Calculated properties

tantalum niobium vanadium carbide (TaNb3V2C6) (C2/m), under uniaxial strain of +1.6% in the [010] direction by GGA-PBEsol -> D(E) averaged from about 0.4 eV below to about 0.4 eV above EF 0.429 states/eV per atom, E(ε) − E(0) 4.089 meV/atom, σ_uniaxial (tensile > 0) 7.805 GPa
Nb4As3P (Cm) by GGA-PBEsol -> D(E) averaged from about 0.4 eV below to about 0.4 eV above EF 0.268 states/eV per atom